Simulation summary

compound  space group  case  theory  remark  result
Zr8Mo4O16(AsO4)(PO4)7  P1  -  DFT-HSE06  -  total magnetic moment per atom 0.00 μB per atom
Cs<sub>3</sub>Mo<sub>2</sub>N<sub>5</sub>  #80  -  DFT-HSE06  -  computed band gap 2.48 eV
Pd<sub>6</sub>PtZn<sub>2</sub>  #136  -  DFT-r2SCAN  -  bulk modulus 181 GPa
BiSe<sub>2</sub>  #166  (02-21) surface  r2SCAN+D4  perhaps lowered by a distortion  surface energy per unit area 0.17 J/m^2